Calculated properties

In the lab, GaN (P63mc) shows a static permittivity of 9 (wurtzite). According to r2SCAN+D4, hexagonal GaN has a static k value of 10. At the EAM (force field) level, Cu7Ni (No. 225) (biaxially strained by -0.8% in the (001) plane) shows an average volume per atom of 12 A^3/atom. According to DFT (PBEsol), ScZnInO4 (No. 160) (+4.5% [0001]/[11-20] shear strain) has an average nearest-neighbor distance of 2.024 Å, a minimum distance from O to its nearest neighbors of 1.958 Å and a longest O bond length in the first coordination shell of 2.244 Å. According to rev-vdW-DF2, Mn2PBr (No. 160) has a unit-cell edge length a of 3.472 Å, a c-axis length of 22.26 Å, a ρ_calc of 4.731 g cm⁻³, an average nearest-neighbor distance of 2.373 Å, a minimum distance from P to its nearest neighbors of 2.202 Å and a longest P bond length in the first coordination shell of 2.202 Å.